Calculated properties

HSE06 on r²SCAN geometries predicts that an O atom (bonded to 3 In and 1 Zn; 2.71 Å from the defect) at interstitial H (charge +1; as a hydroxyl; nearest metals Zn at 2.4 Å, Zn at 2.5 Å, Zn at 2.5 Å, In at 2.8 Å and Zn at 2.9 Å) in amorphous InZnO_x (In/Zn = 2/1) (remark: such values missed their lab check; a learned potential made the glass) has an oxygen-17 quadrupolar coupling C_Q of 3.07 MHz. r2SCAN meta-GGA gives an O atom (bonded to 1 In and 2 Ga; 2.98 Å from the defect) at an O vacancy (charge +2; the missing O was bonded to 2 Ga and 1 Zn; nearest metals Ga at 1.9 Å, Zn at 2.1 Å, Ga at 2.6 Å, Ga at 3.4 Å and Ga at 3.4 Å) in a-InGaZnO (In:Ga:Zn = 1:4:1) (remark: such values missed their lab check; a learned potential made the glass; includes a lasting rearrangement of the glass) an oxygen-17 quadrupolar coupling C_Q of 4.81 MHz and a η (EFG) of 0.54. LAK on r²SCAN geometries gives an O atom (bonded to 2 In and 1 Ga; to 3 In without the defect; 2.10 Å from the defect) at an O vacancy (charge 0; the missing O was bonded to 2 In and 1 Ga; nearest metals In at 1.7 Å, In at 1.9 Å, Ga at 2.0 Å, In at 3.6 Å and In at 3.8 Å) in amorphous InGaO_x (In/Ga = 2/1) (remark: such values missed their lab check; a learned potential made the glass) an oxygen-17 quadrupolar coupling C_Q of 3.65 MHz. HSE06 on r²SCAN geometries predicts that an O atom (bonded to 1 In and 4 Zn; to 4 Zn without the defect; 3.24 Å from the defect) at interstitial H (charge +1; as a hydroxyl; nearest metals Zn at 2.4 Å, Zn at 2.5 Å, In at 2.5 Å, Ga at 2.7 Å and In at 2.7 Å) in a-InGaZnO (In:Ga:Zn = 2:1:3) (remark: such values missed their lab check; a learned potential made the glass; includes a lasting rearrangement of the glass; the sign means little, as η is near 1) has an oxygen-17 quadrupolar coupling C_Q of 2.79 MHz.